Simulation summary

a 2-atom Pt cluster on TiN(111), with a full layer of F in the places of the next N, lowest form found, including any reaction with the surface / r²SCAN+rVV10 (remark: this method missed its lab check; may include a change of the surface itself; it reacts with the surface, and a lower structure may well be missing; an idealized termination) / binding energy per atom against isolated adatoms (positive if bound): 0.77 eV / energy per atom relative to the bulk metal: 1.61 eV / binding energy per atom against free atoms (positive if bound): 4.49 eV
Cu2 adsorbed on the α-cristobalite SiO2(101) surface with 4.9 Si-H groups per nm², lowest-energy structure found, unreacted with the surface / PBEsol (remark: the same calculation in r2SCAN+rVV10 missed its lab check) / binding energy per atom against isolated adatoms (positive if bound): 1.56 eV / energy to detach one atom as an isolated adatom: 3.11 eV / energy per atom relative to the bulk metal: 2.30 eV / binding energy per atom against free atoms (positive if bound): 1.77 eV
a 6-atom Cu cluster on Si(100)-(2×1), with one NH2 and one H on each dimer, and every NH2 on the same side of the row, lowest form found, unreacted with the surface / rev-vdW-DF2 (remark: the same calculation in r2SCAN+rVV10 missed its lab check; an atom lies within the surface; includes the cost of raising sunken adatoms to the surface; a larger cell may hold a lower, longer shape; rests on an intact structure that is metastable against reacting with the surface) / binding energy per atom against isolated adatoms (positive if bound): 0.78 eV